{"compound": "H-passivated Si(111)", "system": "reaction SiH3CH3(g) + H* → SiH2CH3* + H2(g) (exchange with a surface group; the two bonds swap partners) at a surface Si atom, 1.15 nm² supercell", "method": "r2SCAN+rVV10", "R(Si-Si) in the transition-state geometry, new bond [Å]": 2.61, "R(H-H) in the transition-state geometry, new bond [Å]": 0.99, "R(Si-H) in the transition-state geometry, shorter of the two bonds broken [Å]": 1.70, "TS bond length of the longer of the two Si–H bonds that are cleaved [Å]": 1.86, "lower bound on the imaginary frequency of the transition state [1/cm]": 981}